HSE12s gives a (1 0 0)-oriented surface of K-Au-Sn compound KAu3Sn3 [Pmmn] (d_slab = 11.6 Å) an average DOS within approximately ±0.2 eV of the Fermi level of 0.325 states/eV per atom.
hybrid DFT (HSE06) predicts that the (010) surface of Ti4CuSi4 [C2/m] (7.2 Å film) has an average DOS within approximately ±0.2 eV of the Fermi level of 0.624 states/eV per atom.
BEEF-vdW gives a (0001)-oriented surface of Ta-Co-Au compound Ta2Co3Au2 [R-3m] (d_slab = 13.3 Å) an average DOS within approximately ±0.2 eV of the Fermi level of 0.814 states/eV per atom, a spin polarization near the Fermi level of -17.83 % and a largest single-site spin moment (m_max) of 1.195 μB.
DFT (r2SCAN) predicts that YAuCuSi2 [I-4m2] has an average DOS within approximately ±0.2 eV of the Fermi level of 0.200 states/eV per atom.
DFT-PBEsol gives a (0 1 0)-oriented surface of Ti-Ta-Mn compound Ti4TaMn [C2/m] (d_slab = 6.6 Å) an average DOS within approximately ±0.2 eV of the Fermi level of 1.477 states/eV per atom.
optB88-vdW predicts that the (100) surface of PdGa3 [Cmcm] (8.5 Å film) has an average DOS within approximately ±0.2 eV of the Fermi level of 0.289 states/eV per atom.
SCAN+rVV10 predicts that a (0 0 1)-oriented surface of Mg-Ga-Al compound Mg6Ga5Al [Immm] (d_slab = 12.8 Å) has an average DOS within approximately ±0.2 eV of the Fermi level of 0.373 states/eV per atom.
hybrid DFT (HSE06) gives the (101) surface of Nb3Pd2 [I4/mmm] (11.0 Å film) an average DOS within approximately ±0.2 eV of the Fermi level of 0.684 states/eV per atom.
DFT (r2SCAN) predicts that a (0 1 0)-oriented surface of lanthanum platinum selenide (La6PtSe5) [C2/m] (d_slab = 12.8 Å) has an average DOS within approximately ±0.2 eV of the Fermi level of 0.647 states/eV per atom.
r²SCAN-L gives a (1 1 0)-oriented surface of Nb-Ni-Al compound NbNiAl2 [P4/mmm] (d_slab = 10.1 Å) an average DOS within approximately ±0.2 eV of the Fermi level of 0.461 states/eV per atom.
DFT-PBEsol gives a (1 0 1)-oriented surface of vanadium molybdenum boride (VMo2B2) [P4/mbm] (d_slab = 5.5 Å) an average DOS within approximately ±0.2 eV of the Fermi level of 0.582 states/eV per atom.
DFT (r2SCAN) predicts that a (1 0 0)-oriented surface of barium zinc bismuth antimonide (BaZnBiSb) [I4/mmm] (d_slab = 6.8 Å) has an average DOS within approximately ±0.2 eV of the Fermi level of 0.414 states/eV per atom.